{"compound": "ordered Hf₀.₂₅Zr₀.₂₅Ti₀.₅O₂", "space_group": "Imm2", "system": "-0.8% biaxial strain in the (001) plane", "method": "DFT (PBEsol)", "electron effective mass m* [mₑ]": 1.17}
{"compound": "PtTe₂", "system": "atomically thin sheet", "method": "DFT (PBE)", "hole conductivity effective mass (directional harmonic mean) [mₑ]": 0.480, "average in-plane Young's modulus of the sheet [N/m]": 60.37}
{"compound": "Pt6GeSi2", "space_group": "P-62m", "system": "+2% biaxial strain in the (0001) plane", "method": "DFT (PBE)", "(0001) out-of-plane strain [%]": -3.212}
{"compound": "ordered Sc₀.₆Al₀.₄N", "space_group": "C2/m", "system": "-1.5% biaxial strain in the (100) plane", "method": "r2SCAN meta-GGA", "electron effective mass m* [mₑ]": 0.34}